Calculated properties

Within HSE06, MnAl3Sb3Se (space group R3m) is found to have a theoretical band gap of 1.68 eV. Within HSE06, RbSnF3 (space group Pnma) is found to have a theoretical band gap of 4.61 eV.